Q: What does r2SCAN give for BaPt2O4 [P-1] (no spin)?
A: The formation energy per atom is -1.35 eV atom⁻¹.

Task: estimate the HSEsol result for Hg26SiCS26 [R3m].
Answer: formation energy per atom -0.21 eV atom⁻¹

Q: What does revTPSS give for Mg3B4 [R-3m]?
A: The calculated bandgap energy is 0.00 eV.

Q: What does r2SCAN give for the SnRu2Sc3Cs(001) surface [I4/mmm]?
A: The E_surf is 0.04 J/m^2.

Q: What does HSE06+D3 give for AlMg2CuTe4 [I-4]?
A: The net spin moment is 0.00 μ_B/atom.

Task: estimate the r2SCAN result for Y8Ga15Sb [P3m1].
Answer: crystal density 6.14 g/cc, cohesive energy E_c 4.01 eV atom⁻¹ and total DOS at the Fermi energy 0.331 per eV per atom

Task: estimate the r2SCAN+rVV10 result for NbInO3 [P4mm].
Answer: crystal density 5.83 g/cc, energy relative to the most stable decomposition products 165 meV atom⁻¹ and cohesive energy E_c 5.82 eV atom⁻¹

Q: What does r2SCAN give for the MgBaLi2Te3(201) surface [C2/m]?
A: The E_surf is 0.28 J/m^2.